GGA-PBEsol gives the (110) surface of Ni (Fm-3m) (8.6 Å film) a density of states within about 0.2 eV of the Fermi level of 1.816 states/eV per atom, a spin polarisation near the Fermi level of -80.34 % and a largest spin moment on one atom of 0.779 μB.

GGA-PBEsol predicts that TaRuN (P4/nmm, #129) has a density of states within about 0.2 eV of the Fermi level of 0.747 states/eV per atom.